formula  symmetry  case  method  λe-ph
rhombohedral Pd3S2  #155  spin-orbit: if heavy  linear response in r2SCAN  0.30
tetragonal Zr2Nb2Zn  #123  -  linear response in r2SCAN  0.80
rhombohedral Zr6TiN6H2  #166  -  linear response in r2SCAN  0.75
rhombohedral Nb2CH  #166  spin-orbit: if heavy  linear response in r2SCAN  0.51
cubic Ni2AlSi  #225  -  linear response in r2SCAN  0.38
ZnGa7  Pm  spin-orbit: if heavy  linear response in r2SCAN  0.40
tetragonal YRuSi3  #107  spin-orbit: if heavy  linear response in r2SCAN  0.60
tetragonal AlTi4N5  #139  -  linear response in PBEsol  0.75
tetragonal BaRu2B2  #139  -  linear response in PBEsol  0.66
rhombohedral Mg3B2  #166  spin-orbit: if heavy  linear response in r2SCAN  0.20
orthorhombic Zr3AlC  #63  -  linear response in r2SCAN  0.41
Mo2Tc5Ge2  I4/mmm  -  linear response in r2SCAN  0.99
orthorhombic NaLiC12  #71  -  linear response in PBEsol  0.38
trigonal In3O  #164  spin-orbit: if heavy  linear response in r2SCAN  1.22
rhombohedral Mg3B4O  #166  -  linear response in r2SCAN  0.69
monoclinic ScHf5N5  #12  -  linear response in r2SCAN  0.53